Calculated properties

Task: estimate the DFT (PBEsol) result for Sc2GaAlN4 (space group I-4) (+3% uniaxial strain along [110], other dimensions held).
Answer: static dielectric constant κ 12.2

Q: What does DFT (PBEsol) give for CdPbF6 (space group R-3) (at 6 GPa)?
A: The calculated lowest direct bandgap is 2.345 eV.